Relaxed structures from a DFT study of these cases:
- a Ge dangling bond (backed by two Si and one Ge) with B in place of the Ge near the interface of SiO2 on relaxed Si0.25Ge0.75(001)
- a Ge dangling bond (backed by two Si and one Ge) near the interface of SiO2 on relaxed Si0.25Ge0.75(001)

They can include metastable forms and reference structures, such as a clean host or a free molecule. Learned potentials proposed many of the starting structures, and made any amorphous part.

A periodic cell (BGe69H3O72Si66, charge +2), relaxed in r2SCAN:
211
Lattice="11.2212 0 0 0 11.2212 0 0.0683 0.5976 30.4881" pbc="T T T"
O 10.637 5.551 0.106
O 11.158 0.326 0.37
Ge 1.696 7.433 0.441
O 3.599 11.133 0.434
Ge 6.695 1.17 0.47
O 5.394 9.305 0.45
Si 4.816 4.822 0.689
Si 6.711 6.384 0.703
Si 0.99 1.503 0.792
Si 10.099 10.379 0.804
Si 9.666 4.494 0.855
Si 5.906 8.382 1.701
Si 2.791 0.386 1.803
Ge 5.697 2.939 1.912
Ge 2.924 5.826 1.852
Ge 0.128 8.643 1.941
Ge 8.357 0.201 2.024
Ge 11.067 3.047 2.109
Ge 8.348 5.756 2.303
Ge 4.198 1.619 3.311
Ge 1.479 4.42 3.31
Ge 4.311 7.277 3.262
Ge 7.074 9.829 3.309
Ge 1.599 10.035 3.288
Ge 9.887 7.279 3.395
Ge 9.725 1.608 3.501
Ge 7.04 4.205 3.558
Ge 0.065 0.148 4.746
Ge 5.61 0.098 4.693
Si 2.938 8.636 4.746
Si 2.856 3.021 4.754
Ge 0.055 5.797 4.78
Ge 5.592 5.773 4.783
Si 8.5 8.619 4.824
Si 8.452 2.956 4.995
Ge 1.466 1.609 6.125
Ge 1.5 7.237 6.111
Ge 7.09 7.177 6.138
Ge 7.017 1.498 6.183
Si 4.208 4.378 6.155
Si 9.884 4.393 6.195
Si 4.255 9.985 6.155
Si 9.883 9.989 6.156
Ge 2.873 0.174 7.571
Ge 0.06 2.994 7.585
Ge 5.611 2.978 7.571
Ge 2.856 5.79 7.574
Ge 8.484 5.779 7.602
Ge 0.056 8.609 7.576
Ge 5.665 8.603 7.564
Ge 8.489 11.351 7.591
Ge 4.233 1.599 9.026
Ge 9.862 1.587 8.988
Ge 7.075 4.344 8.994
Ge 1.472 4.381 9.003
Ge 4.254 7.204 8.984
Ge 9.865 7.212 9.013
Ge 1.475 9.987 9.01
Ge 7.087 9.963 9.011
Si 2.872 3.027 10.433
Si 8.501 2.978 10.41
Ge 0.032 5.759 10.435
Ge 5.642 5.765 10.42
Si 2.885 8.595 10.417
Si 8.474 8.601 10.437
Ge 0.036 11.391 10.443
Ge 5.673 11.392 10.434
Ge 1.47 1.64 11.791
Ge 7.128 1.601 11.812
Si 9.852 4.345 11.792
Si 4.239 4.392 11.816
Ge 1.498 7.163 11.784
Ge 7.066 7.196 11.792
Si 4.27 9.97 11.767
Si 9.841 9.977 11.795
Ge 11.239 8.545 13.146
Ge 2.916 11.416 13.135
Ge 5.708 3.057 13.191
Ge 8.463 5.739 13.18
Ge 5.625 8.59 13.223
Ge 0.051 3.032 13.254
Ge 2.864 5.757 13.289
Ge 8.504 11.378 13.266
Ge 1.446 10.004 14.457
Ge 4.346 1.599 14.567
Ge 9.88 7.098 14.588
Ge 9.898 1.616 14.684
Ge 7.039 4.468 14.706
Ge 4.177 7.265 14.707
Ge 7.077 9.936 14.652
Ge 1.476 4.352 14.777
Si 8.456 3.023 16.018
Si 8.548 8.539 15.957
Si 2.835 8.796 16.046
Ge 0.154 11.38 16.019
Si 2.933 2.858 16.055
Ge 5.596 11.274 16.091
Ge 0.074 5.853 16.194
Ge 5.606 5.929 16.156
B 3.679 10.559 16.556
Si 2.248 0.749 17.08
Si 10.343 9.537 17.144
Si 7.191 1.526 17.317
Si 0.928 7.921 17.295
Si 4.306 4.298 17.375
Si 7.091 7.392 17.44
Ge 9.918 4.229 17.558
H 10.941 3.175 18.002
O 8.408 0.848 18.215
O 7.766 6.302 18.427
O 6.473 8.571 18.406
O 3.306 5.069 18.462
Si 5.631 2.722 18.559
O 2.152 0.608 18.731
O 9.876 9.925 18.673
O 1.118 7.744 18.929
O 4.502 1.682 19.114
Si 8.919 5.573 19.293
Si 8.969 11.074 19.374
O 0.917 5.233 19.615
Si 3.009 1.57 19.718
O 2.224 2.978 19.668
Si 2.381 4.569 19.705
O 10.013 6.691 19.738
O 6.456 3.308 19.814
Si 6.594 9.17 19.915
Si 0.393 6.729 19.97
O 7.639 10.401 20.012
O 9.921 0.631 20.447
O 5.115 9.656 20.397
O 8.221 4.979 20.637
Si 6.765 4.348 21
O 5.58 5.45 21.01
O 7.101 8.022 20.956
O 3.021 4.992 21.115
O 3.164 1.067 21.225
O 3.876 7.473 21.211
O 0.734 7.132 21.483
Si 4.191 5.949 21.662
Si 4.336 8.964 21.657
Si 10.522 11.47 21.923
O 3.062 9.833 22.12
O 10.03 9.948 22.125
O 0.912 11.476 22.157
O 6.816 3.511 22.365
Si 2.519 11.35 22.363
Si 6.882 8.008 22.569
O 5.459 8.768 22.84
O 9.851 1.226 23.012
O 6.873 6.496 23.132
Si 0.491 6.885 23.06
O 11.024 5.452 23.348
O 4.176 5.83 23.272
O 8.077 8.733 23.335
Si 9.619 9.136 23.45
O 10.67 7.951 23.65
O 3.068 0.605 23.812
O 1.89 7.006 23.844
Si 6.53 3.065 23.889
O 5.148 2.245 24.029
Si 9.286 1.946 24.341
O 7.676 2.023 24.339
O 9.844 3.437 24.358
Si 3.194 6.304 24.472
Si 10.127 4.981 24.609
Si 7.162 5.933 24.63
Si 4.06 1.371 24.845
O 6.53 4.44 24.771
O 8.763 5.829 24.795
O 9.684 10.041 24.752
O 2.812 5.002 25.334
O 3.939 7.383 25.413
O 9.757 1.195 25.699
O 3.165 2.415 25.691
O 6.535 6.999 25.693
O 4.763 11.58 25.919
O 10.974 5.154 25.974
Si 10.208 10.894 25.974
O 0.604 10.799 26.105
Si 3.221 3.861 26.386
Si 5.19 7.591 26.413
O 5.21 9.154 26.859
O 4.662 4.157 27.061
Si 4.507 10.586 27.183
O 9.572 10.268 27.333
O 2.9 10.455 27.368
Si 1.414 11.04 27.488
O 2.191 3.856 27.611
Si 10.741 5.098 27.556
O 1.307 1.386 27.832
O 5.003 6.701 27.761
O 9.241 5.615 27.923
O 10.944 3.589 28.153
Si 5.241 5.154 28.18
O 0.59 6.123 28.237
O 6.807 4.762 28.324
Si 1.176 2.887 28.375
O 5.047 11.167 28.629
Si 10.294 9.754 28.677
O 0.633 10.225 28.66
O 10.326 8.16 28.909
Si 8.081 5.446 29.025
Si 0.192 7.086 29.473
O 4.533 4.968 29.634
H 7.469 2.343 29.738
O 7.55 6.845 29.715
O 1.566 2.872 29.946
O 9.496 10.413 29.922
O 8.686 4.498 30.223
Si 5.112 11.338 30.251
H 2.779 9.06 30.436

A periodic cell (BGe69H3O72Si66, charge +2), relaxed in r2SCAN:
211
Lattice="11.2212 0 0 0 11.2212 0 0.0683 0.5976 30.4881" pbc="T T T"
O 10.638 5.542 0.144
O 11.148 0.331 0.371
O 3.598 11.129 0.44
Ge 6.691 1.173 0.482
Ge 1.699 7.437 0.474
O 5.392 9.301 0.451
Si 4.814 4.817 0.692
Si 6.704 6.379 0.711
Si 0.986 1.5 0.808
Si 10.096 10.38 0.819
Si 9.661 4.487 0.891
Si 5.901 8.379 1.706
Si 2.788 0.383 1.811
Ge 5.689 2.939 1.921
Ge 2.927 5.821 1.864
Ge 8.353 0.201 2.034
Ge 0.125 8.648 1.959
Ge 11.066 3.04 2.131
Ge 8.335 5.759 2.32
Ge 4.187 1.623 3.322
Ge 1.472 4.427 3.324
Ge 4.308 7.275 3.275
Ge 7.059 9.833 3.317
Ge 1.593 10.043 3.307
Ge 9.875 7.29 3.409
Ge 9.716 1.606 3.52
Ge 7.028 4.205 3.574
Ge 5.598 0.102 4.699
Ge 0.058 0.149 4.758
Si 2.845 3.029 4.761
Ge 0.046 5.804 4.786
Ge 5.586 5.769 4.794
Si 2.934 8.632 4.754
Si 8.489 8.63 4.829
Si 8.445 2.958 5.003
Ge 1.445 1.627 6.133
Ge 7.071 7.195 6.144
Ge 1.478 7.252 6.125
Ge 6.998 1.513 6.194
Si 4.187 4.392 6.169
Si 9.865 4.409 6.203
Si 4.233 10 6.163
Si 9.863 10.004 6.17
Ge 2.848 0.186 7.563
Ge 0.04 3.01 7.585
Ge 5.589 2.987 7.574
Ge 2.836 5.799 7.583
Ge 8.467 5.794 7.6
Ge 0.034 8.623 7.579
Ge 5.651 8.616 7.565
Ge 8.473 11.368 7.596
Ge 4.203 1.612 9.027
Ge 9.833 1.618 8.999
Ge 1.444 4.395 9.012
Ge 7.038 4.379 8.991
Ge 4.218 7.242 8.987
Ge 9.831 7.234 9.02
Ge 1.439 10.019 9.012
Ge 7.062 9.989 9.018
Si 2.846 3.027 10.429
Si 8.459 3.01 10.397
Ge 5.605 5.793 10.414
Ge 11.229 5.781 10.422
Si 2.853 8.641 10.406
Si 8.443 8.622 10.44
Ge 5.641 11.404 10.431
Ge 11.226 11.416 10.446
Ge 1.453 1.648 11.813
Ge 7.068 1.645 11.804
Si 4.193 4.426 11.798
Si 9.808 4.382 11.77
Ge 1.456 7.221 11.763
Ge 7.005 7.243 11.803
Si 4.227 10.007 11.782
Si 9.793 10.01 11.797
Ge 11.214 8.598 13.134
Ge 5.652 3.1 13.185
Ge 11.23 3.061 13.207
Ge 2.831 5.818 13.229
Ge 8.42 5.778 13.15
Ge 2.889 11.416 13.193
Ge 8.435 11.408 13.241
Ge 5.53 8.601 13.252
Ge 9.802 7.181 14.543
Ge 1.481 9.938 14.52
Ge 9.86 1.633 14.625
Ge 4.266 1.704 14.603
Ge 6.99 9.978 14.649
Ge 1.392 4.47 14.679
Ge 7.009 4.502 14.676
Ge 4.09 7.278 14.77
Si 8.487 8.606 15.948
Ge 0.091 11.348 15.932
Si 2.769 3.006 16.013
Si 8.473 3.083 15.953
Ge 11.208 5.908 16.104
Ge 5.691 11.474 16.125
Ge 5.596 5.936 16.151
Si 2.74 8.743 16.175
Si 2.025 0.944 17.073
Si 10.307 9.551 17.145
B 4.019 0.473 17.298
Si 7.306 1.624 17.316
Si 4.237 4.329 17.345
Si 0.814 7.864 17.296
Ge 9.954 4.233 17.425
Si 7.083 7.412 17.43
H 10.978 3.178 17.864
O 8.466 0.964 18.288
Si 5.531 2.631 18.441
O 7.84 6.357 18.39
O 6.468 8.577 18.414
O 3.389 5.176 18.505
O 4.302 1.249 18.573
O 1.745 0.814 18.741
O 9.873 9.969 18.676
O 0.851 7.595 18.928
Si 8.841 5.373 19.183
Si 8.99 11.119 19.397
Si 2.913 1.474 19.626
O 0.956 5.087 19.614
O 2.616 3.023 19.686
Si 2.487 4.617 19.735
Si 6.618 9.185 19.912
O 5.77 2.976 20.007
O 9.912 6.301 19.98
Si 0.293 6.526 20.009
O 7.648 10.431 19.998
O 7.947 4.492 20.213
O 5.149 9.683 20.42
O 9.934 0.646 20.494
Si 6.546 4.094 20.918
O 7.132 8.03 20.941
O 5.574 5.377 21.024
O 3.297 0.9 21.052
O 2.996 5.072 21.182
O 3.969 7.476 21.23
O 0.725 7.015 21.475
Si 4.23 5.955 21.708
Si 4.401 8.966 21.684
Si 10.599 11.486 21.937
O 1.005 11.547 22.06
O 3.103 9.798 22.157
O 10.173 9.949 22.157
O 6.824 3.402 22.328
Si 2.595 11.334 22.303
Si 6.946 8.016 22.558
O 5.531 8.786 22.858
O 9.969 1.224 23.065
O 6.942 6.501 23.109
Si 0.514 6.818 23.06
O 4.245 5.84 23.315
O 8.152 8.757 23.286
O 11.05 5.393 23.386
Si 9.699 9.121 23.451
O 10.707 7.901 23.643
O 3.127 0.661 23.723
O 1.925 6.966 23.818
Si 6.577 3.021 23.879
O 5.193 2.226 24.06
O 7.725 1.977 24.314
Si 9.334 1.919 24.379
O 9.857 3.419 24.449
Si 3.219 6.29 24.493
Si 7.195 5.924 24.609
O 6.59 4.417 24.718
Si 10.151 4.968 24.66
Si 4.08 1.361 24.842
O 8.792 5.831 24.815
O 9.744 10.001 24.768
O 2.833 4.981 25.339
O 3.931 7.383 25.441
O 9.765 1.153 25.737
O 3.177 2.398 25.683
O 6.531 6.977 25.662
O 4.739 11.538 25.908
O 11.004 5.173 26.012
Si 10.235 10.856 26.003
O 0.631 10.783 26.136
Si 3.241 3.84 26.393
Si 5.207 7.576 26.418
O 5.238 9.139 26.868
O 4.687 4.14 27.055
Si 4.515 10.561 27.197
O 9.589 10.222 27.349
O 2.913 10.411 27.397
Si 1.435 11.016 27.525
O 2.217 3.832 27.621
Si 10.762 5.085 27.594
O 5.037 6.68 27.76
O 1.35 1.365 27.862
O 9.26 5.595 27.951
O 10.965 3.562 28.153
Si 5.263 5.133 28.187
O 6.828 4.739 28.331
O 0.613 6.096 28.29
Si 1.199 2.87 28.394
O 5.056 11.165 28.631
Si 10.304 9.727 28.706
O 0.641 10.209 28.691
O 10.34 8.135 28.932
Si 8.092 5.43 29.048
Si 0.205 7.07 29.516
O 4.544 4.953 29.634
H 7.458 2.342 29.745
O 7.551 6.83 29.724
O 9.499 10.396 29.938
O 1.574 2.872 29.966
O 8.692 4.486 30.249
Si 5.114 11.337 30.26
H 2.777 9.061 30.455

A periodic cell (BGe69H3O72Si66), relaxed in r2SCAN:
211
Lattice="11.2212 0 0 0 11.2212 0 0.0683 0.5976 30.4881" pbc="T T T"
O 10.605 5.537 0.111
O 11.145 0.316 0.357
O 3.581 11.13 0.439
Ge 6.683 1.173 0.502
Ge 1.683 7.423 0.489
O 5.379 9.303 0.463
Si 4.804 4.821 0.717
Si 6.686 6.385 0.73
Si 0.975 1.49 0.81
Si 10.088 10.374 0.828
Si 9.642 4.488 0.894
Si 5.89 8.376 1.721
Si 2.771 0.385 1.818
Ge 5.683 2.938 1.932
Ge 2.919 5.818 1.881
Ge 8.352 0.189 2.039
Ge 0.11 8.647 1.963
Ge 11.058 3.034 2.116
Ge 8.323 5.755 2.323
Ge 4.185 1.607 3.333
Ge 1.466 4.408 3.339
Ge 4.312 7.269 3.295
Ge 7.056 9.822 3.331
Ge 1.594 10.032 3.318
Ge 9.875 7.274 3.426
Ge 9.722 1.596 3.529
Ge 7.028 4.197 3.593
Ge 5.597 11.311 4.699
Ge 0.053 0.139 4.757
Si 2.843 3.01 4.763
Ge 0.044 5.789 4.787
Ge 5.587 5.751 4.8
Si 2.93 8.633 4.754
Si 8.492 8.616 4.832
Si 8.452 2.947 4.999
Ge 1.455 1.6 6.146
Ge 1.489 7.231 6.132
Ge 7.009 1.493 6.198
Si 4.192 4.368 6.181
Si 9.876 4.386 6.218
Ge 7.081 7.172 6.157
Si 4.246 9.979 6.176
Si 9.871 9.983 6.181
Ge 2.862 0.167 7.57
Ge 0.05 2.99 7.585
Ge 5.606 2.967 7.565
Ge 2.84 5.783 7.571
Ge 8.478 5.773 7.599
Ge 0.046 8.602 7.573
Ge 5.657 8.598 7.559
Ge 8.477 11.351 7.588
Ge 4.226 1.594 9.035
Ge 9.855 1.579 9.001
Ge 7.067 4.337 9.002
Ge 1.46 4.375 9.016
Ge 4.245 7.198 8.993
Ge 9.855 7.206 9.026
Ge 1.465 9.979 9.022
Ge 7.081 9.957 9.021
Si 2.866 3.022 10.42
Si 8.494 2.975 10.397
Ge 11.24 5.749 10.424
Ge 5.632 5.756 10.401
Si 2.879 8.59 10.406
Si 8.467 8.598 10.425
Ge 0.026 11.381 10.434
Ge 5.663 11.384 10.421
Ge 1.466 1.634 11.789
Ge 7.122 1.594 11.808
Si 9.841 4.338 11.794
Si 4.232 4.386 11.813
Ge 1.485 7.157 11.782
Ge 7.055 7.189 11.785
Si 4.261 9.967 11.769
Si 9.831 9.97 11.8
Ge 11.23 8.538 13.13
Ge 2.907 11.411 13.122
Ge 0.042 3.024 13.235
Ge 5.698 3.05 13.17
Ge 8.451 5.734 13.162
Ge 5.618 8.581 13.203
Ge 2.856 5.751 13.269
Ge 8.493 11.37 13.251
Ge 1.432 10.002 14.452
Ge 4.338 1.597 14.56
Ge 9.867 7.094 14.58
Ge 7.061 9.929 14.644
Ge 9.885 1.614 14.67
Ge 7.027 4.46 14.691
Ge 4.168 7.258 14.696
Ge 1.468 4.345 14.762
Si 8.537 8.536 15.947
Si 2.918 2.854 16.045
Si 8.441 3.013 16.002
Si 2.827 8.789 16.035
Ge 0.139 11.38 16.009
Ge 5.595 5.923 16.14
Ge 5.585 11.265 16.076
Ge 0.07 5.851 16.172
B 3.664 10.554 16.55
Si 2.231 0.744 17.068
Si 10.334 9.536 17.131
Si 7.172 1.519 17.302
Si 0.917 7.916 17.281
Si 4.296 4.29 17.361
Si 7.082 7.383 17.425
Ge 9.904 4.231 17.529
H 10.92 3.18 18.003
O 8.38 0.849 18.232
O 7.749 6.305 18.438
O 6.461 8.559 18.408
Si 5.62 2.716 18.541
O 3.305 5.055 18.474
O 2.138 0.604 18.73
O 9.871 9.926 18.671
O 1.101 7.734 18.926
O 4.494 1.676 19.117
Si 8.909 5.557 19.275
Si 8.959 11.068 19.367
O 0.912 5.222 19.627
Si 3.002 1.56 19.709
O 2.214 2.969 19.695
Si 2.377 4.559 19.708
O 9.999 6.672 19.75
O 6.43 3.297 19.816
Si 6.591 9.157 19.909
Si 0.38 6.718 19.962
O 7.642 10.38 20.026
O 5.115 9.65 20.406
O 9.908 0.622 20.455
O 8.212 4.964 20.628
Si 6.757 4.337 20.99
O 5.575 5.444 21.022
O 7.089 8.008 20.959
O 3.011 4.988 21.124
O 3.164 1.049 21.218
O 3.871 7.467 21.223
O 0.719 7.12 21.484
Si 4.184 5.94 21.667
Si 4.335 8.959 21.662
Si 10.519 11.467 21.924
O 3.061 9.825 22.134
O 10.032 9.945 22.141
O 0.91 11.472 22.162
O 6.812 3.506 22.364
Si 2.519 11.345 22.363
Si 6.877 7.999 22.57
O 5.457 8.763 22.849
O 9.859 1.226 23.022
O 6.868 6.49 23.14
Si 0.482 6.873 23.058
O 4.171 5.824 23.28
O 8.074 8.724 23.333
O 11.015 5.443 23.364
Si 9.616 9.128 23.459
O 10.666 7.942 23.656
O 3.068 0.605 23.813
O 1.883 6.995 23.842
Si 6.528 3.06 23.886
O 5.154 2.228 24.029
O 7.681 2.025 24.337
Si 9.29 1.94 24.353
O 9.855 3.428 24.391
Si 3.187 6.297 24.479
Si 10.124 4.978 24.634
Si 7.151 5.927 24.638
O 6.519 4.432 24.771
O 8.751 5.817 24.802
O 9.669 10.026 24.765
Si 4.06 1.366 24.853
O 2.803 4.997 25.342
O 3.929 7.38 25.417
O 9.744 1.177 25.708
O 3.171 2.42 25.689
O 6.521 6.995 25.695
O 4.759 11.577 25.929
O 10.963 5.173 25.996
Si 10.199 10.876 25.99
O 0.595 10.785 26.105
Si 3.216 3.86 26.401
Si 5.178 7.587 26.425
O 5.2 9.153 26.86
O 4.655 4.163 27.071
Si 4.5 10.586 27.203
O 9.567 10.252 27.346
O 2.891 10.453 27.359
Si 1.405 11.036 27.492
O 2.181 3.846 27.616
Si 10.729 5.101 27.585
O 1.296 1.386 27.811
O 4.991 6.697 27.766
O 9.226 5.608 27.941
O 10.933 3.579 28.146
Si 5.235 5.152 28.206
O 6.802 4.765 28.326
O 0.585 6.114 28.263
Si 1.164 2.878 28.387
O 5.035 11.162 28.644
Si 10.29 9.744 28.701
O 0.628 10.224 28.661
O 10.333 8.15 28.91
Si 8.07 5.444 29.056
Si 0.191 7.079 29.511
O 4.524 4.966 29.648
O 7.53 6.841 29.73
H 7.446 2.322 29.751
O 1.554 2.852 29.948
O 9.489 10.405 29.933
O 8.671 4.488 30.242
Si 5.104 11.341 30.281
H 2.754 9.043 30.445

A periodic cell (BGe69H3O72Si66), relaxed in HSE06:
211
Lattice="11.2212 0 0 0 11.2212 0 0.0683 0.5976 30.4881" pbc="T T T"
O 10.583 5.549 0.121
O 11.139 0.303 0.374
Ge 6.68 1.163 0.498
Ge 1.675 7.412 0.495
O 5.379 9.291 0.464
O 3.586 11.115 0.452
Si 4.802 4.823 0.73
Si 6.684 6.377 0.748
Si 0.971 1.479 0.801
Si 10.086 10.36 0.835
Si 9.634 4.489 0.903
Si 5.885 8.37 1.725
Si 2.767 0.38 1.816
Ge 5.68 2.929 1.929
Ge 2.914 5.815 1.889
Ge 8.346 0.182 2.038
Ge 0.109 8.638 1.971
Ge 11.06 3.031 2.112
Ge 8.32 5.751 2.339
Ge 4.178 1.605 3.333
Ge 1.464 4.402 3.343
Ge 4.306 7.269 3.296
Ge 7.053 9.816 3.333
Ge 1.591 10.031 3.319
Ge 9.872 7.272 3.435
Ge 9.717 1.593 3.524
Ge 7.02 4.185 3.595
Ge 5.592 11.306 4.694
Ge 0.048 0.138 4.753
Si 2.84 3.007 4.766
Ge 5.581 5.747 4.795
Ge 0.041 5.784 4.789
Si 2.927 8.633 4.756
Si 8.488 8.613 4.837
Si 8.449 2.941 4.998
Ge 1.45 1.596 6.144
Ge 1.486 7.23 6.13
Ge 7.003 1.487 6.194
Si 4.187 4.367 6.179
Si 9.871 4.382 6.216
Ge 7.076 7.166 6.155
Si 4.242 9.978 6.175
Si 9.868 9.983 6.178
Ge 2.858 0.165 7.567
Ge 0.046 2.987 7.581
Ge 5.602 2.966 7.559
Ge 2.837 5.781 7.568
Ge 8.474 5.769 7.596
Ge 0.042 8.601 7.569
Ge 5.652 8.596 7.554
Ge 8.474 11.348 7.585
Ge 4.221 1.593 9.031
Ge 9.851 1.578 8.997
Ge 7.063 4.333 8.998
Ge 1.457 4.372 9.012
Ge 4.24 7.197 8.989
Ge 9.851 7.205 9.021
Ge 1.462 9.977 9.019
Ge 7.076 9.953 9.016
Si 2.863 3.021 10.416
Si 8.49 2.974 10.391
Ge 11.236 5.747 10.417
Ge 5.628 5.755 10.395
Si 2.875 8.588 10.402
Si 8.462 8.596 10.421
Ge 0.022 11.38 10.429
Ge 5.659 11.382 10.414
Ge 1.462 1.632 11.785
Ge 7.118 1.592 11.799
Si 9.837 4.336 11.785
Si 4.229 4.385 11.805
Ge 1.482 7.155 11.775
Ge 7.05 7.186 11.781
Si 4.257 9.964 11.761
Si 9.827 9.967 11.789
Ge 11.224 8.537 13.118
Ge 2.905 11.406 13.117
Ge 0.038 3.025 13.226
Ge 5.694 3.048 13.159
Ge 8.448 5.731 13.155
Ge 5.612 8.581 13.197
Ge 8.49 11.368 13.239
Ge 2.855 5.75 13.261
Ge 1.43 9.994 14.442
Ge 4.338 1.594 14.551
Ge 9.863 7.095 14.571
Ge 7.059 9.93 14.633
Ge 9.88 1.612 14.657
Ge 7.024 4.454 14.682
Ge 4.162 7.26 14.693
Ge 1.464 4.348 14.751
Si 8.534 8.537 15.938
Si 2.914 2.853 16.026
Si 8.439 3.007 15.993
Si 2.814 8.788 16.029
Ge 0.137 11.379 15.986
Ge 5.595 5.919 16.129
Ge 5.587 11.269 16.064
Ge 0.065 5.853 16.159
B 3.66 10.558 16.531
Si 2.225 0.749 17.046
Si 10.333 9.54 17.115
Si 7.17 1.52 17.3
Si 4.292 4.284 17.343
Si 0.906 7.915 17.276
Si 7.087 7.377 17.415
Ge 9.913 4.221 17.511
H 10.928 3.168 17.983
O 8.367 0.859 18.244
O 7.77 6.298 18.409
O 6.465 8.542 18.405
Si 5.602 2.708 18.523
O 3.307 5.049 18.454
O 9.872 9.945 18.648
O 2.119 0.615 18.704
O 1.077 7.726 18.92
O 4.479 1.654 19.07
Si 8.909 5.536 19.257
Si 8.958 11.07 19.362
O 0.92 5.215 19.611
Si 2.996 1.556 19.684
O 2.227 2.971 19.686
Si 2.385 4.56 19.692
O 6.372 3.287 19.82
O 9.996 6.64 19.757
Si 6.595 9.148 19.901
Si 0.374 6.701 19.958
O 7.649 10.365 20.012
O 5.121 9.645 20.39
O 9.905 0.614 20.457
O 8.196 4.928 20.59
Si 6.743 4.321 20.98
O 5.58 5.442 21.042
O 7.085 8.006 20.957
O 3.021 4.998 21.101
O 3.167 1.046 21.19
O 3.885 7.473 21.227
O 0.714 7.094 21.481
Si 4.184 5.944 21.666
Si 4.344 8.967 21.653
Si 10.53 11.474 21.922
O 3.073 9.835 22.12
O 0.922 11.485 22.146
O 10.056 9.955 22.157
Si 2.528 11.354 22.345
O 6.82 3.491 22.351
Si 6.877 8.012 22.565
O 5.464 8.785 22.838
O 9.877 1.234 23.019
O 6.862 6.511 23.147
Si 0.474 6.862 23.056
O 4.146 5.824 23.275
O 8.077 8.742 23.312
O 11.01 5.436 23.373
Si 9.618 9.127 23.457
O 10.653 7.929 23.639
O 3.077 0.617 23.793
O 1.867 6.993 23.85
Si 6.538 3.053 23.873
O 5.181 2.199 24.02
O 7.704 2.042 24.332
Si 9.309 1.937 24.354
O 9.894 3.415 24.418
Si 3.175 6.299 24.48
Si 10.122 4.972 24.642
Si 7.141 5.922 24.632
O 6.502 4.43 24.746
Si 4.07 1.362 24.842
O 8.737 5.788 24.793
O 9.664 9.996 24.781
O 2.804 5.003 25.351
O 3.927 7.378 25.412
O 9.743 1.154 25.7
O 3.198 2.433 25.667
O 6.515 6.983 25.697
O 4.744 11.568 25.928
O 10.944 5.194 26.007
Si 10.193 10.857 25.994
O 0.587 10.76 26.105
Si 3.22 3.86 26.4
Si 5.174 7.583 26.421
O 5.196 9.148 26.853
O 4.646 4.169 27.088
Si 4.492 10.577 27.202
O 9.562 10.251 27.355
O 2.885 10.44 27.358
Si 1.399 11.021 27.485
O 2.176 3.824 27.604
Si 10.717 5.093 27.592
O 1.291 1.372 27.787
O 4.989 6.699 27.763
O 9.217 5.593 27.96
O 10.928 3.564 28.125
Si 5.228 5.16 28.218
O 6.792 4.766 28.345
O 0.575 6.091 28.283
Si 1.155 2.86 28.369
O 5.024 11.147 28.644
Si 10.291 9.737 28.702
O 0.625 10.221 28.661
O 10.34 8.145 28.898
Si 8.061 5.437 29.074
Si 0.18 7.07 29.516
H 7.443 2.314 29.745
O 4.519 4.989 29.659
O 7.524 6.832 29.749
O 1.536 2.826 29.93
O 9.495 10.387 29.94
O 8.663 4.483 30.257
Si 5.1 11.326 30.281
H 2.745 9.029 30.44
